Calculated properties

Compound & Symmetry & System & Functional & Result \\
\hline
Zr₂SnP & P6₃/mmc, hexagonal & - & HSE06 & average DOS within approximately ±0.2 eV of the Fermi level 0.578 states/eV per atom \\
SnPTe₃ & P2₁/m, monoclinic & at the lattice parameters of SnAsTe₃ & PBEsol & average DOS within approximately ±0.2 eV of the Fermi level 0.434 states/eV per atom \\
ZrTaW₂C₄ & C2/m, monoclinic & under 4.5 GPa & optB88-vdW & average DOS within approximately ±0.2 eV of the Fermi level 0.243 states/eV per atom \\
Ni₂SiGe & Fm-3m, cubic & under 12 GPa & rev-vdW-DF2 & average DOS within approximately ±0.2 eV of the Fermi level 0.385 states/eV per atom; mean Fermi velocity ⟨v_F⟩ 6.525 10⁵ m/s \\